* Bi2Te0.333Se2.667 (R-3m), disordered solid solution: r2SCAN+rVV10 mean separation between nearest-neighbor bismuth and tellurium atoms 3.12 Å, mean separation between nearest-neighbor bismuth and selenium atoms 2.97 Å
* CrMoTe4 (P1): r2SCAN+rVV10 magnetic moment per atom 0.02 Bohr magnetons per atom
* (1 1 0) orthorhombic BaMgF4 surface (Cmc21), F termination above Mg: r2SCAN meta-GGA surface energy per unit area 0.70 J m⁻²
* Sc2TeO6 (P42/mnm), Te on Sc's site: HSE06 hybrid DFT (+/3+) level relative to the valence band maximum 1.68 eV, (+/3+) level's depth below the conduction band minimum 2.66 eV
* MnSiON (Pca21), (001) surface, ending in O over MnN: r2SCAN meta-GGA vacuum work function 4.05 eV
* (1 0 0) orthorhombic Cd3SeS2 surface (Fdd2), Cd3SeS2 termination above Cd3SeS2, from the bulk band edges: r2SCAN+rVV10 ionization potential 6.19 eV
* monoclinic CdC4N2H4Cl2 (C2/m), Cd vacancy (VCd): HSE06 hybrid DFT (remark: further charges may be stable) (+/2+) level relative to the valence band maximum 0.73 eV, (+/2+) level's depth below the conduction band minimum 3.12 eV, (0/+) level relative to the valence band maximum 1.37 eV, donor ionization energy (0/+) 2.48 eV, (2−/0) level relative to the valence band maximum 1.42 eV, (2−/0) level's depth below the conduction band minimum 2.42 eV
* (1 1 0) cubic Mg3V2Al18 surface (Fd-3m), 1.5 Al (out of 5 Al) termination above half a plane of MgV, 2 Al, 3.5 Al (out of 5 Al) and Mg2VAl4: r2SCAN meta-GGA outward displacement of the outermost Al atoms relative to the slab centre -0.19 Å
* (2 1 0) rock-salt NaBr surface (Fm-3m), NaBr termination above NaBr, from the bulk band edges: HSE06 hybrid DFT ionization potential 7.09 eV
* Al4B6O15 (R3), interstitial O: r2SCAN with HSE06 band edges (0/+) level relative to the valence band maximum 0.42 eV, donor ionization energy (0/+) 7.34 eV, acceptor ionization energy (−/0) 2.56 eV, (−/0) level's depth below the conduction band minimum 5.20 eV, (2−/−) level relative to the valence band maximum 3.53 eV, (2−/−) level's depth below the conduction band minimum 4.23 eV
* (0 1 0) orthorhombic Y4C5 surface (Pbam), C termination above Y, C and C: r2SCAN meta-GGA vacuum work function 2.90 eV
* (0 1 1) orthorhombic La3Gd5O12 surface (I212121), O termination above GdO2 and 2 La, from the bulk band edges: HSE06 hybrid DFT ionization potential 5.23 eV
* α-quartz SiO2, B-Zr pair (BSi–ZrSi): r2SCAN meta-GGA acceptor ionization energy (−/0) 1.32 eV
* CaTa2O6 (C2/m), (001) surface, ending in half a plane of Ca over O, from the bulk band edges: HSE06 hybrid DFT EA 0.32 eV
* Mg2ZnTe3 (Cc), (010) surface, ending in MgZnTe2 over MgTe: r2SCAN+rVV10 surface energy per unit area 0.44 J m⁻²
* orthorhombic CsLiHgS2 (Cmme), N at the S position (NS): DD-RSH-CAM (+/2+) level relative to the valence band maximum 0.92 eV, (+/2+) level's depth below the conduction band minimum 3.48 eV, (0/+) level relative to the valence band maximum 2.42 eV, donor ionization energy (0/+) 1.98 eV, acceptor ionization energy (−/0) 3.05 eV, (−/0) level's depth below the conduction band minimum 1.36 eV
* PdHfF6 (R-3), (0001) surface, ending in half a plane of Pd over 3 F, from the bulk band edges: HSE06 hybrid DFT EA 5.02 eV
* rhombohedral SbAsTeSe2 (R3m), Se vacancy (VSe), at (0, 0, 0.39) on Wyckoff site 3a, growth optimized to form this defect: r2SCAN+rVV10 with HSE06 band edges (remark: further charges may be stable) formation energy (charge +2, Fermi level at VBM) 0.47 eV, formation energy (charge 0, Fermi level at VBM) 1.24 eV
* RbYS2 (R-3m), Zr on Y's site: DD-RSH-CAM (remark: further charges may be stable) (0/+) level relative to the valence band maximum 3.22 eV, donor ionization energy (0/+) 0.85 eV, acceptor ionization energy (−/0) 4.03 eV, (−/0) level's depth below the conduction band minimum 0.04 eV
* tetragonal ordered Mg0.5Cd0.5SiAs2 (I-4), Li at the Mg position (LiMg), growth conditions giving the lowest defect formation energy: r2SCAN with HSE06 band edges formation energy for E_F in the middle of the band gap 0.15 eV
* orthorhombic MgSO4 (Pnma), F at the O position (FO), Wyck. 4c, x/a = 0.12, y/b = 0.25, z/c = 0.77: DD-RSH-CAM (−/+) level relative to the valence band maximum 5.77 eV, (−/+) level's depth below the conduction band minimum 5.07 eV
* hexagonal CeHCl2 (P63/mmc): r2SCAN+rVV10 NN Ce–H separation 2.29 Å, NN Ce–Cl separation 2.90 Å
* Rb4ThMo4O16 (C2/c), Rb vacancy, site 8f at 0.23 0.25 0.65: HSE06 hybrid DFT (−/+) level relative to the valence band maximum 1.05 eV, (−/+) level's depth below the conduction band minimum 4.10 eV
* (1 0 3) tetragonal YCu2Si2 surface (I4/mmm), Cu termination above Si: r2SCAN meta-GGA outward displacement of the outermost Cu atoms relative to the slab centre -0.31 Å
* trigonal LiCaYBr6 (P-31c), O at the Br position (OBr): r2SCAN+rVV10 with HSE06 band edges luminescence band width at 300 K for capture of an electron by the defect with charge 0 0.64 eV
* orthorhombic ordered MgSe0.75S0.25 (Pmn21), F at the S position (FS): DD-RSH-CAM (0/+) level relative to the valence band maximum 3.64 eV, donor ionization energy (0/+) 1.18 eV, acceptor ionization energy (−/0) 3.94 eV, (−/0) level's depth below the conduction band minimum 0.87 eV
* (0 1 0) orthorhombic Ba2SbTeSe5 surface (Cmc21), Se termination above Te and Se: r2SCAN+rVV10 surface energy per unit area 0.37 J m⁻²
* orthorhombic Ba4RhSbO8 (Cmmm), Ba vacancy (VBa), Wyckoff position 4j (0, 0.14, 0.5): r2SCAN with HSE06 band edges (remark: further charges may be stable) (2−/−) level relative to the valence band maximum 1.32 eV, (2−/−) level's depth below the conduction band minimum 0.52 eV
* BiIn2Se4 (P4/nnc), As on Se's site, in the growth that favours it most: r2SCAN+rVV10 with HSE06 band edges formation energy for E_F in the middle of the band gap 0.55 eV
* KNaLaNbO5 (P4/nmm), Mg on La's site: r2SCAN with HSE06 band edges (remark: further charges may be stable) number of unpaired electrons in the +1 charge state 0.00, number of unpaired electrons in the 0 charge state 1, number of unpaired electrons in the -1 charge state 0.00
* (10-10) trigonal Sr3RhTi2O9 surface (P-3m1), half a plane of O termination above SrTiO, 2 O and SrRhO: r2SCAN meta-GGA site-projected magnetic moment of the outermost Rh atoms 0.57 μ_B
* weberite-type Gd3NbO7 (Cmcm): r2SCAN meta-GGA V/N 13.7 Å3/atom